Computed values

Crystal	System	Method	Remark	Result
ZrO2:Gd,Si (antipolar Pbca, Gd = 12.5% of cations, Si = 6.25% of cations, compensating V_O = 3.12% of O sites)	stress-free, one quasi-random Zr26Gd4Si2O62 cell	r2SCAN+rVV10	-	crystal volume per cation-sublattice site 34.30 Å^3
12.5 cat.% La + 6.25 cat.% Ce co-doped tetragonal HfO2 (P42/nmc) with compensating O vacancies on 3.12% of O sites	stress-free, one quasi-random Hf26La4Ce2O62 cell	r2SCAN+rVV10	the tetragonal cell is distorted, and is tetragonal only on average	crystal volume per cation-sublattice site 34.79 Å^3
polar orthorhombic (Pca21) ZrO2 with Dy on 6.25% of the cation sites and compensating vacancies on 1.56% of the O sites	stress-free, one quasi-random Zr30Dy2O63 cell, uniform polarization reversal through the tetragonal structure	r2SCAN+rVV10	4f levels left out	transition-state cell volume normalised by the number of cation sites 34.27 Å^3; calculated band gap (at the transition state) 4.03 eV
Zr-doped o-HfO2 (Pca2₁) at 75% of the cation sites, with the dopants layered in successive adjacent cation planes perpendicular to a	stress-free, Zr24Hf8O64 cell, uniform polarization reversal through the tetragonal structure	r2SCAN+rVV10	-	transition-state cell volume normalised by the number of cation sites 33.76 Å^3; calculated band gap (at the transition state) 4.73 eV
Gd-substituted wurtzite AlN (25% cation-site substitution)	stress-free, one quasi-random Al36Gd12N48 cell, lowest unconstrained path found for polarization reversal in 48 formula units	r2SCAN+rVV10	4f levels left out	transition-state cell volume normalised by the number of cation sites 24.76 Å^3; c/a ratio at the transition state 1.605; calculated band gap (at the transition state) 2.84 eV
o-HfO2 (Pca2₁, polar)	(101) film at +1% biaxial strain	r2SCAN+rVV10	-	crystal volume per cation-sublattice site 33.48 Å^3; mean polar displacement of the anions from their fluorite sites 0.278 angstrom; (σxx + σyy)/2 with z along the plane normal, tensile positive 3.9 GPa
polar orthorhombic (Pca21) Hf0.5Zr0.5O2 with Ce on 12.5% of the cation sites	stress-free, one quasi-random Hf14Zr14Ce4O64 cell, lowest unconstrained path found for polarization reversal in 32 formula units	r2SCAN+rVV10	the saddle is unconfirmed	transition-state cell volume normalised by the number of cation sites 34.42 Å^3; calculated band gap (at the transition state) 2.48 eV
layered hexagonal (held flat) GaN with Sc on 25% of the cation sites	clamped to the wurtzite phase's (0001) plane at +1% biaxial strain, one quasi-random Ga36Sc12N48 cell	r2SCAN+rVV10	-	crystal volume per cation-sublattice site 22.64 Å^3; c/a 1.455; (σxx + σyy)/2 with z along the plane normal, tensile positive -14.9 GPa
tetragonal (P42/nmc) HfO2 doped with P on 12.5% of the cation sites and charge-compensating vacancies on 3.12% of the cation sites	stress-free, one quasi-random Hf27P4O64 cell	r2SCAN+rVV10	the tetragonal cell is distorted, and is tetragonal only on average	crystal volume per cation-sublattice site 33.14 Å^3
polar o-ZrO2 with 6.25% of the cations replaced by Al and 1.56% of the O sites left vacant as compensation	(111) film at -1% biaxial strain, one quasi-random Zr30Al2O63 cell, lowest unconstrained path found for polarization reversal in 32 formula units	r2SCAN+rVV10	the polar phase is strongly distorted	transition-state cell volume normalised by the number of cation sites 33.67 Å^3; calculated band gap (at the transition state) 3.95 eV
charge-compensated La/Ge co-doped polar orthorhombic ZrO2 (Pca2_1) with La on 6.25% and Ge on 3.12% of cation sites and vacancies on 1.56% of O sites	stress-free, one quasi-random Zr29La2GeO63 cell, uniform polarization reversal with the polar and spacer layers swapping roles	r2SCAN+rVV10	includes an atom's hop to another site	transition-state cell volume normalised by the number of cation sites 34.72 Å^3; calculated band gap (at the transition state) 4.32 eV
polar o-HfO2 with 3.12% of the cations replaced by Sr and 1.56% of the O sites left vacant as compensation	(001) film at -3% biaxial strain, one quasi-random Hf31SrO63 cell, uniform polarization reversal through the tetragonal structure	r2SCAN+rVV10	-	transition-state cell volume normalised by the number of cation sites 32.01 Å^3; calculated band gap (at the transition state) 4.54 eV
antipolar orthorhombic Pbca HfO2 with cation fractions of 3.12% lanthanum and 3.12% tantalum	stress-free, one quasi-random Hf30LaTaO64 cell	r2SCAN+rVV10	-	crystal volume per cation-sublattice site 33.17 Å^3
magnesium and zirconium co-doped GaN, hexagonal BN-like polymorph with planarity enforced, 4.17% and 4.17% of cation sites respectively	stress-free, one quasi-random Ga44Mg2Zr2N48 cell	r2SCAN+rVV10	-	crystal volume per cation-sublattice site 22.51 Å^3; c/a 1.406
polar orthorhombic ZrO2 (space group Pca2_1) with 12.5% of the cations replaced by Gd and 12.5% by Ta	stress-free, one quasi-random Zr24Gd4Ta4O64 cell, uniform polarization reversal with oxygen crossing the cation planes, through Pbcm	r2SCAN+rVV10	4f levels left out	transition-state cell volume normalised by the number of cation sites 33.66 Å^3; calculated band gap (at the transition state) 3.96 eV
Ca-Si codoped zincblende Al0.67Sc0.33N with 4.17% and 4.17% of the cations replaced, respectively	stress-free, one quasi-random Al28Sc16Si2Ca2N48 cell	r2SCAN+rVV10	-	crystal volume per cation-sublattice site 23.62 Å^3
Ga-substituted Al0.67Sc0.33N in the layered hexagonal phase, kept flat, with Ga at 8.33% cation-site occupancy	clamped to the wurtzite phase's (0001) plane at +1% biaxial strain, one quasi-random Al28Sc16Ga4N48 cell	r2SCAN+rVV10	-	crystal volume per cation-sublattice site 21.09 Å^3; c/a 1.357; (σxx + σyy)/2 with z along the plane normal, tensile positive -19.0 GPa
polar o-Hf0.5Zr0.5O2 with 3.12% of the cations replaced by Cd and 1.56% of the O sites left vacant as compensation	stress-free, one quasi-random Zr16Hf15CdO63 cell	r2SCAN+rVV10	-	crystal volume per cation-sublattice site 33.63 Å^3; mean polar displacement of the anions from their fluorite sites 0.278 angstrom
Ga-substituted wurtzite Al0.75Sc0.25N (8.33% cation-site substitution)	(0001) film at +2% biaxial strain, one quasi-random Al32Sc12Ga4N48 cell, lowest unconstrained path found for polarization reversal in 48 formula units	r2SCAN+rVV10	-	transition-state cell volume normalised by the number of cation sites 23.03 Å^3; c/a ratio at the transition state 1.496; calculated band gap (at the transition state) 3.06 eV
zinc-blende-type AlN alloyed with Sb at a cation fraction of 25%	stress-free, one quasi-random Al36Sb12N48 cell	r2SCAN+rVV10	-	crystal volume per cation-sublattice site 23.69 Å^3
polar orthorhombic ZrO2 (space group Pca2_1) with 6.25% of the cations replaced by Sc and 6.25% by Ta	stress-free, one quasi-random Zr28Sc2Ta2O64 cell, uniform polarization reversal with the polar and spacer layers swapping roles	r2SCAN+rVV10	another path to the same state is lower	transition-state cell volume normalised by the number of cation sites 36.02 Å^3; calculated band gap (at the transition state) 4.66 eV
O-deficient orthorhombic Pca2_1 HfO2 with uncompensated vacancies on 1.56% of the O sites	clamped to the polar phase's (001) plane at -2% biaxial strain, in its own lowest orientation, Hf32O63 cell	r2SCAN+rVV10	-	crystal volume per cation-sublattice site 33.04 Å^3; (σxx + σyy)/2 with z along the plane normal, tensile positive -0.2 GPa
zinc blende Al0.75Sc0.25N with Ga on 33.3% of the cation sites	stress-free, one quasi-random Al20Ga16Sc12N48 cell	r2SCAN+rVV10	-	crystal volume per cation-sublattice site 23.26 Å^3
antipolar o-HfO2 (Pbca) with 12.5% Fe cation substitution compensated by 3.12% vacancies on the O sublattice	stress-free, one quasi-random Hf28Fe4O62 cell	r2SCAN+rVV10	an electronic state is unsure	crystal volume per cation-sublattice site 32.55 Å^3; total spin moment of the supercell, FM-initialized 20 Bohr magnetons